Simulation summary

trigonal hafnium tin platinum selenide HfSnPtSe6 (P312); rVV10; formation enthalpy -0.58 eV atom⁻¹
tetragonal MgInBr2Cl (P4/mmm); DFT-HSE06; calculated energy band gap 3.55 eV
monoclinic lanthanum chromium molybdenum oxide La2CrMoO8 (C2), +1% uniaxial strain along [001]; DFT-r2SCAN; lowest zone-centre optic mode frequency (negative when imaginary) 80.57 cm⁻¹
Pb2Sn2SeTe3 (R3m); r2SCAN+SOC; calculated minimum direct energy gap 0.395 eV